First-principles data

We ran r2SCAN meta-GGA on KScP2O7 [R3] and found that its crystal density is 2.72 g/cc and its cohesive energy of the solid is 5.71 eV per atom.
We ran DFT (PBEsol) on NiSi4 [R3m] and found that its crystal density is 3.56 g/cc and its N(EF) is 0.37 per eV per atom.
When La2Cu2Br [P-6m2, no. 187] is calculated with r²SCAN+rVV10, the crystal density is 6.32 g/cc, the formation energy ΔEcp relative to the most competing phases is -20 meV atom⁻¹, the cohesive energy of the solid is 4.41 eV per atom and the N(EF) is 0.68 per eV per atom.
When LiB6C [Amm2, no. 38] is calculated with r2SCAN meta-GGA, the crystal density is 2.34 g/cc and the cohesive energy of the solid is 6.07 eV per atom.
When rhombohedral NaNbO3 [R3c, no. 161] is calculated with r²SCAN+rVV10, the crystal density is 4.60 g/cc, the formation energy ΔEcp relative to the most competing phases is -51 meV atom⁻¹ and the cohesive energy of the solid is 6.07 eV per atom. Measurements on NaNbO3 (lueshite, Pbcm) find a density of 4.44 g/cm³.
When LiCuO [I4/mmm, no. 139] is calculated with r²SCAN+U, the crystal density is 4.26 g/cc and the formation energy ΔEcp relative to the most competing phases is -7 meV atom⁻¹.
When ordered Ba0.5Sr0.5Mg2 [P63mc, no. 186] is calculated with r2SCAN meta-GGA, the crystal density is 2.73 g/cc, the formation energy ΔEcp relative to the most competing phases is 4 meV atom⁻¹, the cohesive energy of the solid is 1.88 eV per atom and the N(EF) is 0.77 per eV per atom.
When CaNiPN [P4/nmm, no. 129] is calculated with r2SCAN meta-GGA, the crystal density is 4.44 g/cc, the formation energy ΔEcp relative to the most competing phases is -17 meV atom⁻¹, the cohesive energy of the solid is 4.83 eV per atom and the N(EF) is 0.37 per eV per atom.
We ran r2SCAN meta-GGA on LiMgPt2Sb2 [P-4m2, no. 115] and found that its crystal density is 9.14 g/cc, its cohesive energy of the solid is 4.01 eV per atom and its N(EF) is 0.47 per eV per atom.
We ran r²SCAN+rVV10 on CsCu2S2 [Pnnm, no. 58] and found that its crystal density is 4.85 g/cc, its cohesive energy of the solid is 3.73 eV per atom and its N(EF) is 0.423 per eV per atom.
When K2TeO3 [P-3, no. 147] is calculated with r2SCAN meta-GGA, the crystal density is 3.49 g/cc, the formation energy ΔEcp relative to the most competing phases is -104 meV atom⁻¹ and the cohesive energy of the solid is 3.72 eV per atom.
We ran r²SCAN+rVV10 on CaMnCdP2 [P21/m, no. 11] and found that its crystal density is 4.33 g/cc, its formation energy ΔEcp relative to the most competing phases is 6 meV atom⁻¹ and its cohesive energy of the solid is 3.66 eV per atom.
We ran r2SCAN meta-GGA on Sc2Hf3Si3 [P63/mcm, no. 193] and found that its crystal density is 7.98 g/cc, its formation energy ΔEcp relative to the most competing phases is 35 meV atom⁻¹, its cohesive energy of the solid is 5.93 eV per atom and its N(EF) is 0.38 per eV per atom.
We ran r²SCAN+U on Li2AgFeF6 [R3, no. 146] and found that its crystal density is 4.22 g/cc.
We ran r²SCAN+rVV10 on YCI [C2/m, no. 12] and found that its crystal density is 5.13 g/cc, its formation energy ΔEcp relative to the most competing phases is -16 meV atom⁻¹, its cohesive energy of the solid is 5.55 eV per atom and its N(EF) is 0.33 per eV per atom.
When Ba(N3)Cl [P21/m, no. 11] is calculated with r2SCAN meta-GGA, the crystal density is 3.67 g/cc, the formation energy ΔEcp relative to the most competing phases is 15 meV atom⁻¹ and the cohesive energy of the solid is 4.62 eV per atom.